2H-MoSe2 (P63/mmc) substitutionally doped with vanadium to 6.7×10²⁰ cm⁻³ (4.17% of the molybdenum sites), layered crystal in bulk form, neutral dopant superlattice, r2SCAN+rVV10 cell parameters of the undoped host, SOC excluded by r2SCAN on r2SCAN+rVV10 geometries (remark: the same calculation in HSE06 missed its lab check; the sampled k-points may miss some valleys) -> conductivity effective mass of the undoped host with an equal hole concentration in jellium 1.00 mₑ, ħω_p (unscreened, undoped host with jellium background, equal hole density) 0.961 eV
hydroxylated hexagonal La2O3(0001) surface with 10.0 OH/nm², band of the bend of OH bonded to three La (the lower in wavenumber of 2 such; 5 modes per cell) at the reacting site after the step O-H* + MoO2Cl2 → O-MoO2Cl* + HCl, simulation cell of 1.2 nm² by GGA-PBEsol (remark: such values missed their lab check in r2SCAN+rVV10; one of several forms of this termination; the product may have lower forms) -> mean harmonic wavenumber weighted by IR intensity 523 cm-1
4H-SiC (space group P63mc), Al on Si's site next to Ge on Si's site, 4H polytype, charge 0, spin 1/2, on the hexagonal site of Si and the hexagonal site of Si, about C1 symmetry, nucleus: C with 3 Si at 1.88 Å and 1 Ge at 1.98 Å, 6.3 Å from the atom with the most spin by DD-PBE0 on HSE06 geometries (remark: probably depends on the cell's size) -> ¹³C isotropic hyperfine parameter a_iso 5.18 MHz, dipolar ¹³C hyperfine coupling constant T (A∥ = a_iso + 2T) 8.08 MHz, spin density integrated over the atom's Voronoi cell 0.073 electrons
Ru substituting for Si at the coincidence interface of tetragonal MoSi2(110) with Si-terminated 3C-SiC(111), solute at its lowest-energy site, one per 0.71 nm², with SiC strained -2% and -2.3% to fit a 4:9 surface-cell match at 0.1° rotation by r²SCAN (remark: an idealized interface, with no sites tried inside the SiC; may not be fully relaxed) -> nearest Si neighbor distance of the Ru solute 2.35 Å, nearest Mo neighbor distance of the Ru solute 2.47 Å, Bader charge of solute Ru -0.72 e, magnetic moment of the Ru solute (Hirshfeld) 0.00 μB, atomic volume of the Ru solute (Voronoi) 14.5 Å^3
ordered Ga0.875Al0.125As (space group F-43m, cubic), substitutional hafnium on the aluminum site (Hf_Al), ordered alloy, chemical potentials referenced to the elemental phases by HSE (remark: a hybrid suits this metal reservoir poorly; not checked against measurements) -> formation energy for EF in the middle of the band gap 1.02 eV, stable charge state q at midgap EF 1 e, formation energy (charge +1, Fermi level at VBM) 0.28 eV, formation energy (charge 0, Fermi level at VBM) 1.62 eV
reaction Al(Me-amd)(CH3)* → Al(Me-amd)* + CH3* on Al-terminated Ni2Al3(10-11), Me-amd: N,N'-dimethylacetamidinate by rev-vdW-DF2 (remark: this method missed its lab check; the saddle has no imaginary mode on a rigid slab) -> Ea from the adsorbed reactant 1.40 eV
Si2Cl6 adsorbed on bare Al(111), coverage 0.91 per nm², intact by rev-vdW-DF2 (remark: the same calculation in r2SCAN+rVV10 missed its lab check; partly dissociated, with a bond stretched by over 18%; at best metastable, as a reacted form is lower in r2SCAN+rVV10) -> binding energy to the surface (negative if bound) -1.36 eV
post-reaction complex of the abstraction CrO2Cl2 + SiCl3 → CrO2Cl + SiCl4 in the gas phase, in the doublet electronic state by ωB97X-D3(BJ) -> Cr-Cl internuclear distance for the bond broken in going from reactants to products 2.38 Å, MBO of the Cr–Cl bond that breaks in the reaction 0.46, r(Si–Cl) for the bond made in the reaction 2.10 Å, Mayer bond order of the Si–Cl bond formed in the reaction 0.96